Relaxed structures from a DFT study of Al on Hf's site at the coherent twin boundary through the cations on (111) in HfN (Fm-3m)

They can include metastable forms and reference structures, such as a clean host or a free molecule. Learned potentials proposed many of the starting structures, and made any amorphous part.

A guest at one site (AlHf125N126), relaxed in r2SCAN:
252
Lattice="9.6 0 0 -4.8 8.3139 0 0 0 36.7369" pbc="T T T"
N 0.097 0.056 0.016
N 3.103 0.056 0.016
N 1.6 2.659 0.016
Al 1.6 0.924 1.236
Hf 6.4 3.695 1.241
Hf 1.6 6.466 1.247
Hf 4.803 0.923 1.252
Hf 7.997 0.923 1.252
Hf -0.001 3.698 1.252
Hf 3.201 3.698 1.252
Hf -1.598 6.464 1.252
Hf 4.798 6.464 1.252
N 0.105 1.787 2.453
N 3.095 1.787 2.453
N 6.4 1.854 2.546
N -1.606 4.615 2.546
N 1.6 4.61 2.539
N 4.806 4.615 2.546
N -0.008 7.395 2.539
N 3.208 7.395 2.539
N -3.2 7.511 2.453
Hf 0.011 0.006 3.841
Hf 3.189 0.006 3.841
Hf 1.6 2.759 3.841
Hf 4.804 2.774 3.838
Hf 7.996 2.774 3.838
Hf 0.007 5.547 3.831
Hf 3.193 5.547 3.831
Hf 6.4 5.538 3.838
Hf 1.6 8.306 3.831
N 1.6 0.924 5.164
N 4.808 0.928 5.164
N 7.992 0.928 5.164
N -0.008 3.7 5.164
N 3.208 3.7 5.164
N 6.4 3.695 5.161
N -1.6 6.457 5.164
N 1.6 6.466 5.176
N 4.8 6.457 5.164
Hf 0.009 1.842 6.451
Hf 3.191 1.842 6.451
Hf 6.4 1.844 6.462
Hf -1.597 4.621 6.462
Hf 1.6 4.612 6.455
Hf 4.797 4.621 6.462
Hf -3.2 7.4 6.451
Hf -0.006 7.393 6.455
Hf 3.206 7.393 6.455
N 3.201 -0.001 7.723
N 9.599 -0.001 7.723
N -1.598 2.77 7.714
N 1.6 2.773 7.723
N 4.798 2.77 7.714
N -3.2 5.544 7.714
N 0.001 5.543 7.721
N 3.199 5.543 7.721
N 1.6 8.312 7.721
Hf 1.6 0.924 9.109
Hf 4.801 0.924 9.111
Hf 8 0.924 9.111
Hf 0 3.696 9.111
Hf 3.2 3.696 9.111
Hf 6.4 3.695 9.113
Hf -1.6 6.466 9.111
Hf 1.6 6.466 9.111
Hf 4.8 6.466 9.111
N 0 0 10.504
N 3.2 0 10.504
N 6.4 0.001 10.504
N -1.601 2.772 10.502
N 1.6 2.771 10.504
N 4.801 2.772 10.502
N -3.2 5.542 10.502
N -0.001 5.542 10.504
N 3.201 5.542 10.504
Hf 0 1.848 11.764
Hf 3.2 1.848 11.764
Hf 6.4 1.848 11.765
Hf -1.6 4.619 11.765
Hf 1.6 4.619 11.762
Hf 4.8 4.619 11.765
Hf -3.2 7.39 11.764
Hf 0 7.39 11.762
Hf 3.2 7.39 11.762
N 1.6 0.924 13.057
N 4.799 0.923 13.057
N 8.001 0.923 13.057
N 0.002 3.694 13.057
N 3.198 3.694 13.057
N 6.4 3.695 13.055
N -1.6 6.468 13.057
N 1.6 6.466 13.058
N 4.8 6.468 13.057
Hf 0 0 14.391
Hf 3.2 0 14.391
Hf 6.4 0.002 14.389
Hf 1.6 2.771 14.391
Hf 4.802 2.772 14.389
Hf 7.998 2.772 14.389
Hf -0.002 5.542 14.389
Hf 3.202 5.542 14.389
Hf 6.4 5.541 14.389
N -0.001 1.848 15.696
N 3.201 1.848 15.696
N 6.4 1.846 15.699
N -1.599 4.619 15.699
N 1.6 4.621 15.696
N 4.799 4.619 15.699
N -3.2 7.389 15.696
N 0.002 7.389 15.696
N 3.198 7.389 15.696
Hf 1.6 0.924 16.993
Hf 4.798 0.924 16.994
Hf 8.002 0.924 16.994
Hf 0.001 3.693 16.994
Hf 3.199 3.693 16.994
Hf 6.4 3.695 16.993
Hf -1.601 6.468 16.994
Hf 1.6 6.466 16.996
Hf 4.801 6.468 16.994
N 0 0 18.307
N 3.2 0 18.307
N 6.4 0.001 18.304
N -1.601 2.772 18.305
N 1.6 2.771 18.307
N 4.801 2.772 18.305
N -3.2 5.542 18.305
N -0.001 5.542 18.304
N 3.201 5.542 18.304
Hf -0.001 1.848 19.616
Hf 3.201 1.848 19.616
Hf 6.4 1.847 19.617
Hf -1.599 4.619 19.617
Hf 1.6 4.62 19.616
Hf 4.799 4.619 19.617
Hf -3.2 7.389 19.616
Hf 0.001 7.39 19.616
Hf 3.199 7.39 19.616
N 1.6 0.924 20.913
N 4.799 0.923 20.915
N 8.001 0.923 20.915
N 0.001 3.695 20.915
N 3.199 3.695 20.915
N 6.4 3.695 20.913
N -1.6 6.468 20.915
N 1.6 6.466 20.918
N 4.8 6.468 20.915
Hf 0.001 0 22.222
Hf 3.199 0 22.222
Hf 6.4 0.003 22.22
Hf -1.601 2.772 22.221
Hf 1.6 2.77 22.222
Hf 4.801 2.772 22.221
Hf -3.2 5.542 22.221
Hf -0.002 5.541 22.22
Hf 3.202 5.541 22.22
N -0.001 1.848 23.553
N 3.201 1.848 23.553
N 6.4 1.846 23.554
N -1.599 4.62 23.554
N 1.6 4.621 23.552
N 4.799 4.62 23.554
N -3.2 7.389 23.553
N 0.002 7.389 23.552
N 3.198 7.389 23.552
Hf 1.6 0.924 24.846
Hf 4.799 0.924 24.846
Hf 8.001 0.924 24.846
Hf 0 3.694 24.846
Hf 3.2 3.694 24.846
Hf 6.4 3.695 24.843
Hf -1.6 6.467 24.846
Hf 1.6 6.466 24.846
Hf 4.8 6.467 24.846
N 0 0 26.109
N 3.2 0 26.109
N 6.4 -0.001 26.108
N -1.601 2.772 26.109
N 1.6 2.771 26.109
N 4.801 2.772 26.109
N -3.2 5.542 26.109
N 0.001 5.543 26.108
N 3.199 5.543 26.108
Hf -0.001 1.848 27.501
Hf 3.201 1.848 27.501
Hf 6.4 1.847 27.502
Hf -1.6 4.619 27.502
Hf 1.6 4.618 27.501
Hf 4.8 4.619 27.502
Hf -3.2 7.39 27.501
Hf 0 7.39 27.501
Hf 3.2 7.39 27.501
N 0.002 0.001 28.892
N 3.198 0.001 28.892
N 6.4 0.001 28.892
N -1.599 2.771 28.895
N 1.6 2.769 28.892
N 4.799 2.771 28.895
N -3.2 5.544 28.895
N -0.001 5.542 28.892
N 3.201 5.542 28.892
Hf 6.4 3.695 30.148
Hf 1.6 0.924 30.161
Hf 4.8 0.921 30.151
Hf 8 0.921 30.151
Hf 0.002 3.696 30.151
Hf 3.198 3.696 30.151
Hf -1.598 6.468 30.151
Hf 1.6 6.466 30.15
Hf 4.798 6.468 30.151
N -0.004 1.85 31.443
N 3.204 1.85 31.443
N 6.4 1.852 31.445
N -1.604 4.616 31.445
N 1.6 4.618 31.448
N 4.804 4.616 31.445
N -3.2 7.386 31.443
N -0.001 7.391 31.448
N 3.201 7.391 31.448
Hf 0.003 0.002 32.783
Hf 3.197 0.002 32.783
Hf 6.4 0.002 32.782
Hf -1.589 2.765 32.784
Hf 1.6 2.768 32.783
Hf 4.789 2.765 32.784
Hf -0.002 5.542 32.782
Hf 3.202 5.542 32.782
Hf -3.2 5.555 32.784
N 1.6 0.924 34.088
N 4.802 0.921 34.087
N 7.998 0.921 34.087
N 0.002 3.698 34.087
N 3.198 3.698 34.087
N 6.4 3.695 34.069
N -1.597 6.467 34.087
N 1.6 6.466 34.088
N 4.797 6.467 34.087
Hf 0.003 1.846 35.373
Hf 3.197 1.846 35.373
Hf 6.4 1.851 35.38
Hf -1.603 4.617 35.38
Hf 1.6 4.627 35.371
Hf 4.803 4.617 35.38
Hf -3.2 7.393 35.373
Hf 0.007 7.386 35.371
Hf 3.193 7.386 35.371
N -1.591 2.766 36.682
N 4.791 2.766 36.682
N 0.003 5.545 36.675
N 3.197 5.545 36.675
N -3.2 5.552 36.682
N 1.6 8.31 36.675
